DFT results

1T-PtTe2
functional: DFT (PBE)
unit-cell parameter a: 4.086 angstrom
c: 5.382 angstrom
crystal density: 9.606 g/cm³
avg. NN distance rNN: 2.724 angstrom
shortest Pt nearest-neighbour distance: 2.724 angstrom
distance from platinum to the furthest atom in its first coordination sphere: 2.724 angstrom
measured: a = 4.01, c = 5.201 Å (CdI2 type), density 9.8 g/cm³ (CdI2 type, single crystal, slightly Pt-deficient, trace S, hydrostatic weighing)

RuCo2NiSi8 (Cm)
functional: r2SCAN meta-GGA
unit-cell parameter a: 12.72 angstrom
unit-cell parameter b: 3.780 angstrom
c: 6.659 angstrom
crystal density: 5.279 g/cm³
avg. NN distance rNN: 2.308 angstrom
β angle of the conventional unit cell: 99.20 °

SiGe (P3m1), under uniaxial strain of -1% in the [1-100] direction
functional: DFT (PBE)
unit-cell parameter a: 3.935 angstrom
c: 13.00 angstrom
crystal density: 3.814 g/cm³
avg. NN distance rNN: 2.401 angstrom
shortest Si nearest-neighbour distance: 2.357 angstrom
distance from silicon to the furthest atom in its first coordination sphere: 2.444 angstrom

VSnS4, isolated sheet
functional: DFT (PBEsol)
unit-cell parameter a: 3.400 angstrom
unit-cell parameter b: 6.221 angstrom
avg. NN distance rNN: 2.395 angstrom
thickness t measured between outermost atomic centres: 2.868 angstrom
shortest S nearest-neighbour distance: 2.355 angstrom
distance from sulfur to the furthest atom in its first coordination sphere: 2.582 angstrom